Calculated properties

formula  system  method  remark  result
gaseous SiF3(dmp)  name: (3-dimethylaminopropyl)trifluorosilane  G0W0@ωB97X-D3(BJ)//ωB97X-D3(BJ)  -  binding energy of the occupied level numbered 1 from the HOMO, degenerate sets counted once 10.3 eV; binding energy of the occupied level numbered 2 from the HOMO, degenerate sets counted once 11.8 eV; binding energy of the occupied level numbered 3 from the HOMO, degenerate sets counted once 12.5 eV; binding energy of the occupied level numbered 4 from the HOMO, degenerate sets counted once 12.8 eV; binding energy of the occupied level numbered 5 from the HOMO, degenerate sets counted once 13.5 eV; binding energy of the occupied level numbered 6 from the HOMO, degenerate sets counted once 13.7 eV
gaseous Hf(MeCp)  name: (methylcyclopentadienyl)hafnium  G0W0@ωB97X-D3(BJ)//ωB97X-D3(BJ)  not checked against measurements  binding energy of the occupied level numbered 1 from the HOMO, degenerate sets counted once 5.9 eV; binding energy of the occupied level numbered 2 from the HOMO, degenerate sets counted once 5.9 eV; binding energy of the occupied level numbered 3 from the HOMO, degenerate sets counted once 6.3 eV; binding energy of the occupied level numbered 4 from the HOMO, degenerate sets counted once 9.2 eV; binding energy of the occupied level numbered 5 from the HOMO, degenerate sets counted once 9.4 eV; binding energy of the occupied level numbered 6 from the HOMO, degenerate sets counted once 12.8 eV
gaseous MoO2F2  name: difluorodioxomolybdenum  G0W0@ωB97X-D3(BJ)//ωB97X-D3(BJ)  not checked against measurements  binding energy of the occupied level numbered 1 from the HOMO, degenerate sets counted once 12.6 eV; binding energy of the occupied level numbered 2 from the HOMO, degenerate sets counted once 13.7 eV; binding energy of the occupied level numbered 3 from the HOMO, degenerate sets counted once 14.3 eV; binding energy of the occupied level numbered 4 from the HOMO, degenerate sets counted once 14.9 eV; binding energy of the occupied level numbered 5 from the HOMO, degenerate sets counted once 15.5 eV; binding energy of the occupied level numbered 6 from the HOMO, degenerate sets counted once 15.8 eV
gaseous Si(nBu)Cl3  name: butyltrichlorosilane  G0W0@ωB97X-D3(BJ)//ωB97X-D3(BJ)  -  binding energy of the occupied level numbered 1 from the HOMO, degenerate sets counted once 11.1 eV; binding energy of the occupied level numbered 2 from the HOMO, degenerate sets counted once 11.7 eV; binding energy of the occupied level numbered 3 from the HOMO, degenerate sets counted once 12.1 eV; binding energy of the occupied level numbered 4 from the HOMO, degenerate sets counted once 12.4 eV; binding energy of the occupied level numbered 5 from the HOMO, degenerate sets counted once 12.8 eV; binding energy of the occupied level numbered 6 from the HOMO, degenerate sets counted once 12.8 eV
gaseous RuCl2(NH2)  name: amidodichlororuthenium  G0W0@ωB97X-D3(BJ)//ωB97X-D3(BJ)  not checked against measurements  binding energy of the occupied level numbered 1 from the HOMO, degenerate sets counted once 8.8 eV; binding energy of the occupied level numbered 2 from the HOMO, degenerate sets counted once 9.1 eV; binding energy of the occupied level numbered 3 from the HOMO, degenerate sets counted once 9.5 eV; binding energy of the occupied level numbered 4 from the HOMO, degenerate sets counted once 9.8 eV; binding energy of the occupied level numbered 5 from the HOMO, degenerate sets counted once 11.0 eV; binding energy of the occupied level numbered 6 from the HOMO, degenerate sets counted once 11.8 eV
gaseous AsH2Et  name: ethylarsine  G0W0@ωB97X-D3(BJ)//ωB97X-D3(BJ)  -  binding energy of the occupied level numbered 1 from the HOMO, degenerate sets counted once 9.5 eV; binding energy of the occupied level numbered 2 from the HOMO, degenerate sets counted once 11.5 eV; binding energy of the occupied level numbered 3 from the HOMO, degenerate sets counted once 12.3 eV; binding energy of the occupied level numbered 4 from the HOMO, degenerate sets counted once 13.1 eV; binding energy of the occupied level numbered 5 from the HOMO, degenerate sets counted once 13.5 eV; binding energy of the occupied level numbered 6 from the HOMO, degenerate sets counted once 14.7 eV
gaseous GaH(NEtMe)  name: (ethylmethylamido)hydridogallium  G0W0@ωB97X-D3(BJ)//ωB97X-D3(BJ)  not checked against measurements  binding energy of the occupied level numbered 1 from the HOMO, degenerate sets counted once 7.7 eV; binding energy of the occupied level numbered 2 from the HOMO, degenerate sets counted once 8.4 eV; binding energy of the occupied level numbered 3 from the HOMO, degenerate sets counted once 10.9 eV; binding energy of the occupied level numbered 4 from the HOMO, degenerate sets counted once 11.4 eV; binding energy of the occupied level numbered 5 from the HOMO, degenerate sets counted once 12.6 eV; binding energy of the occupied level numbered 6 from the HOMO, degenerate sets counted once 12.7 eV
gaseous GeCl3(NMe2)  name: trichloro(dimethylamino)germane  G0W0@ωB97X-D3(BJ)//ωB97X-D3(BJ)  -  binding energy of the occupied level numbered 1 from the HOMO, degenerate sets counted once 9.5 eV; binding energy of the occupied level numbered 2 from the HOMO, degenerate sets counted once 11.9 eV; binding energy of the occupied level numbered 3 from the HOMO, degenerate sets counted once 12.0 eV; binding energy of the occupied level numbered 4 from the HOMO, degenerate sets counted once 12.2 eV; binding energy of the occupied level numbered 5 from the HOMO, degenerate sets counted once 12.5 eV; binding energy of the occupied level numbered 6 from the HOMO, degenerate sets counted once 13.4 eV
gaseous SiMe2(SiMe3)  name: dimethyl(trimethylsilyl)silicon  G0W0@ωB97X-D3(BJ)//ωB97X-D3(BJ)  not checked against measurements  binding energy of the occupied level numbered 1 from the HOMO, degenerate sets counted once 7.2 eV; binding energy of the occupied level numbered 2 from the HOMO, degenerate sets counted once 9.3 eV; binding energy of the occupied level numbered 3 from the HOMO, degenerate sets counted once 9.6 eV; binding energy of the occupied level numbered 4 from the HOMO, degenerate sets counted once 10.8 eV; binding energy of the occupied level numbered 5 from the HOMO, degenerate sets counted once 11.2 eV; binding energy of the occupied level numbered 6 from the HOMO, degenerate sets counted once 13.6 eV
gaseous ZnMe(O2CH)  name: (formato)(methyl)zinc  G0W0@ωB97X-D3(BJ)//ωB97X-D3(BJ)  -  binding energy of the occupied level numbered 1 from the HOMO, degenerate sets counted once 10.6 eV
gaseous Se(NH2)2  name: diamidoselenium  G0W0@ωB97X-D3(BJ)//ωB97X-D3(BJ)  -  binding energy of the occupied level numbered 1 from the HOMO, degenerate sets counted once 8.9 eV; binding energy of the occupied level numbered 2 from the HOMO, degenerate sets counted once 9.8 eV; binding energy of the occupied level numbered 3 from the HOMO, degenerate sets counted once 11.2 eV; binding energy of the occupied level numbered 4 from the HOMO, degenerate sets counted once 12.6 eV; binding energy of the occupied level numbered 5 from the HOMO, degenerate sets counted once 15.5 eV; binding energy of the occupied level numbered 6 from the HOMO, degenerate sets counted once 16.8 eV
gaseous ReCl  name: rhenium monochloride  G0W0@ωB97X-D3(BJ)//ωB97X-D3(BJ)  not checked against measurements; a ground state's spin is unsure  binding energy of the occupied level numbered 1 from the HOMO, degenerate sets counted once 7.2 eV; binding energy of the occupied level numbered 2 from the HOMO, degenerate sets counted once 9.4 eV; binding energy of the occupied level numbered 3 from the HOMO, degenerate sets counted once 9.4 eV; binding energy of the occupied level numbered 4 from the HOMO, degenerate sets counted once 10.0 eV; binding energy of the occupied level numbered 5 from the HOMO, degenerate sets counted once 12.0 eV; binding energy of the occupied level numbered 6 from the HOMO, degenerate sets counted once 12.8 eV
gaseous Zr(OH)  name: hydroxozirconium  G0W0@ωB97X-D3(BJ)//ωB97X-D3(BJ)  not checked against measurements  binding energy of the occupied level numbered 1 from the HOMO, degenerate sets counted once 6.0 eV; binding energy of the occupied level numbered 2 from the HOMO, degenerate sets counted once 6.5 eV; binding energy of the occupied level numbered 3 from the HOMO, degenerate sets counted once 7.1 eV; binding energy of the occupied level numbered 4 from the HOMO, degenerate sets counted once 12.7 eV; binding energy of the occupied level numbered 5 from the HOMO, degenerate sets counted once 17.4 eV; binding energy of the occupied level numbered 6 from the HOMO, degenerate sets counted once 30.4 eV
gaseous CoI  name: cobalt monoiodide  G0W0@ωB97X-D3(BJ)//ωB97X-D3(BJ)  not checked against measurements  binding energy of the occupied level numbered 1 from the HOMO, degenerate sets counted once 8.2 eV; binding energy of the occupied level numbered 2 from the HOMO, degenerate sets counted once 8.6 eV; binding energy of the occupied level numbered 3 from the HOMO, degenerate sets counted once 8.9 eV; binding energy of the occupied level numbered 4 from the HOMO, degenerate sets counted once 9.4 eV; binding energy of the occupied level numbered 5 from the HOMO, degenerate sets counted once 9.4 eV; binding energy of the occupied level numbered 6 from the HOMO, degenerate sets counted once 10.4 eV
gaseous AlCl(PH3)  name: chloro(phosphine)aluminium  G0W0@ωB97X-D3(BJ)//ωB97X-D3(BJ)  -  binding energy of the occupied level numbered 1 from the HOMO, degenerate sets counted once 8.5 eV
gaseous Cu(OH)(dmap)  name: (1-dimethylamino-2-propoxo)(hydroxo)copper  G0W0@ωB97X-D3(BJ)//ωB97X-D3(BJ)  not checked against measurements  binding energy of the occupied level numbered 1 from the HOMO, degenerate sets counted once 8.9 eV; binding energy of the occupied level numbered 2 from the HOMO, degenerate sets counted once 9.1 eV; binding energy of the occupied level numbered 3 from the HOMO, degenerate sets counted once 9.4 eV; binding energy of the occupied level numbered 4 from the HOMO, degenerate sets counted once 9.8 eV; binding energy of the occupied level numbered 5 from the HOMO, degenerate sets counted once 9.8 eV; binding energy of the occupied level numbered 6 from the HOMO, degenerate sets counted once 10.2 eV
gaseous Te(tBu)2  name: bis(tert-butyl)tellurium  G0W0@ωB97X-D3(BJ)//ωB97X-D3(BJ)  -  binding energy of the occupied level numbered 1 from the HOMO, degenerate sets counted once 7.4 eV
gaseous SeH(NCO)  name: hydrido(isocyanato)selenium  G0W0@ωB97X-D3(BJ)//ωB97X-D3(BJ)  -  binding energy of the occupied level numbered 1 from the HOMO, degenerate sets counted once 9.3 eV; binding energy of the occupied level numbered 2 from the HOMO, degenerate sets counted once 11.5 eV; binding energy of the occupied level numbered 3 from the HOMO, degenerate sets counted once 12.4 eV; binding energy of the occupied level numbered 4 from the HOMO, degenerate sets counted once 14.3 eV; binding energy of the occupied level numbered 5 from the HOMO, degenerate sets counted once 16.1 eV; binding energy of the occupied level numbered 6 from the HOMO, degenerate sets counted once 16.2 eV
gaseous Sb(NCO)3  name: tris(isocyanato)antimony  G0W0@ωB97X-D3(BJ)//ωB97X-D3(BJ)  -  binding energy of the occupied level numbered 1 from the HOMO, degenerate sets counted once 10.9 eV
gaseous AlH2(nBu)  name: butyldihydridoaluminium  G0W0@ωB97X-D3(BJ)//ωB97X-D3(BJ)  -  binding energy of the occupied level numbered 1 from the HOMO, degenerate sets counted once 9.8 eV
gaseous In(CF3)  name: (trifluoromethyl)indium  G0W0@ωB97X-D3(BJ)//ωB97X-D3(BJ)  -  binding energy of the occupied level numbered 1 from the HOMO, degenerate sets counted once 8.8 eV
gaseous Li(Me-amd)  name: (N,N'-dimethylacetamidinato)lithium  G0W0@ωB97X-D3(BJ)//ωB97X-D3(BJ)  -  binding energy of the occupied level numbered 1 from the HOMO, degenerate sets counted once 7.0 eV
gaseous Ru(NMe2)3  name: tris(dimethylamido)ruthenium  G0W0@ωB97X-D3(BJ)//ωB97X-D3(BJ)  not checked against measurements  binding energy of the occupied level numbered 1 from the HOMO, degenerate sets counted once 7.2 eV; binding energy of the occupied level numbered 2 from the HOMO, degenerate sets counted once 7.3 eV; binding energy of the occupied level numbered 3 from the HOMO, degenerate sets counted once 7.3 eV; binding energy of the occupied level numbered 4 from the HOMO, degenerate sets counted once 7.8 eV; binding energy of the occupied level numbered 5 from the HOMO, degenerate sets counted once 8.6 eV; binding energy of the occupied level numbered 6 from the HOMO, degenerate sets counted once 11.7 eV
gaseous PH2(SMe)  name: (methanethiolato)phosphine  G0W0@ωB97X-D3(BJ)//ωB97X-D3(BJ)  -  binding energy of the occupied level numbered 1 from the HOMO, degenerate sets counted once 9.4 eV; binding energy of the occupied level numbered 2 from the HOMO, degenerate sets counted once 10.1 eV; binding energy of the occupied level numbered 3 from the HOMO, degenerate sets counted once 11.4 eV; binding energy of the occupied level numbered 4 from the HOMO, degenerate sets counted once 13.8 eV; binding energy of the occupied level numbered 5 from the HOMO, degenerate sets counted once 13.9 eV; binding energy of the occupied level numbered 6 from the HOMO, degenerate sets counted once 15.3 eV